Computed values

With RPBE, we obtain for Sc diffusion along the coincidence interface of Rh(111) with Ti-terminated TiN(111) (matched at 16:13 surface cells, rotated by 13.9°, TiN strained by -0.4% and -0.4%) (remark: the same calculation in r2SCAN missed its lab check; an idealized interface; metastable, as the host can rebuild around the defect) a migration barrier of the Sc_Rh–V_Rh complex in the [-101] direction of 1.69 eV and a migration barrier of the Sc_Rh–V_Rh complex in the [1-21] direction of 1.69 eV.